wurtzite GaN doped with 25% Y on the cation sites (stress-free, one quasi-random Ga36Y12N48 cell, uniform polarization reversal through the layered hexagonal structure) was studied in DFT-LDA (remark: the same calculation in r2SCAN+rVV10 missed its lab check; real films switch at far lower fields), where its E$_c$,int from the path's maximum slope, forward direction equals 27.5 MV/cm and its intrinsic coercive field from the maximum slope of the switching path, backward equals 25.8 MV/cm.
Within DFT-LDA, vacancy-compensated Mn-doped Pca2₁ HfO$_2$, Mn on 3.12% of cation sites and vacancies on 1.56% of O sites (stress-free, one quasi-random Hf31MnO63 cell, uniform polarization reversal with oxygen crossing the cation planes, through Pbcm) (remark: the same calculation in r2SCAN+rVV10 missed its lab check; real films switch at far lower fields) is found to have an E$_c$,int from the path's maximum slope, forward direction of 17.7 MV/cm and an intrinsic coercive field from the maximum slope of the switching path, backward of 17.7 MV/cm.
Within DFT (r2SCAN), wurtzite-structure AlN containing 16.7 at.% calcium and 16.7 at.% hafnium relative to total cations (stress-free, one quasi-random Al32Ca8Hf8N48 cell, uniform polarization reversal through the layered hexagonal structure) (remark: the same calculation in r2SCAN+rVV10 missed its lab check; real films switch at far lower fields) is found to have an E$_c$,int from the path's maximum slope, forward direction of 21.6 MV/cm and an intrinsic coercive field from the maximum slope of the switching path, backward of 20.4 MV/cm.
Within r²SCAN+rVV10, polar orthorhombic ZrO$_2$ (space group Pca2_1) with 12.5% of the cations replaced by Y and 12.5% by Ta (stress-free, one quasi-random Zr24Y4Ta4O64 cell, uniform polarization reversal through the tetragonal structure) (remark: this method missed its lab check; real films switch at far lower fields) is found to have an E$_c$,int from the path's maximum slope, forward direction of 8.0 MV/cm and an intrinsic coercive field from the maximum slope of the switching path, backward of 9.0 MV/cm.
polar orthorhombic ZrO$_2$ (space group Pca2_1) with 3.12% of the cations replaced by Lu and 3.12% by Ta (stress-free, one quasi-random Zr30LuTaO64 cell, uniform polarization reversal with the polar and spacer layers swapping roles) was studied in DFT (PBEsol) (remark: the same calculation in r2SCAN+rVV10 missed its lab check; another path to the same state is lower; real films switch at far lower fields), where its E$_c$,int from the path's maximum slope, forward direction equals 15.2 MV/cm and its intrinsic coercive field from the maximum slope of the switching path, backward equals 15.3 MV/cm.
Within DFT (PBEsol), vacancy-compensated La-doped Pca2₁ Hf$_{0.5}$Zr$_{0.5}$O$_2$, La on 6.25% of cation sites and vacancies on 1.56% of O sites ((111) film at +1% biaxial strain, one quasi-random Hf15Zr15La2O63 cell, uniform polarization reversal with the polar and spacer layers swapping roles) (remark: the same calculation in r2SCAN+rVV10 missed its lab check; real films switch at far lower fields) is found to have an E$_c$,int from the path's maximum slope, forward direction of 9.4 MV/cm and an intrinsic coercive field from the maximum slope of the switching path, backward of 4.7 MV/cm.
HfO$_2$, polar orthorhombic Pca21 structure, O sublattice 3.12% vacant with no charge compensation (stress-free, Hf32O62 cell, uniform polarization reversal with oxygen crossing the cation planes, through Pbcm) was studied in DFT (PBEsol) (remark: the same calculation in r2SCAN+rVV10 missed its lab check; real films switch at far lower fields), where its E$_c$,int from the path's maximum slope, forward direction equals 16.3 MV/cm and its intrinsic coercive field from the maximum slope of the switching path, backward equals 16.3 MV/cm.
Within r²SCAN+rVV10, vacancy-compensated Al-doped Pca2₁ HfO$_2$, Al on 6.25% of cation sites and vacancies on 1.56% of O sites ((001) film at -3% biaxial strain, one quasi-random Hf30Al2O63 cell, uniform polarization reversal with oxygen crossing the cation planes, through Pbcm) (remark: this method missed its lab check; real films switch at far lower fields) is found to have an E$_c$,int from the path's maximum slope, forward direction of 17.0 MV/cm and an intrinsic coercive field from the maximum slope of the switching path, backward of 14.2 MV/cm.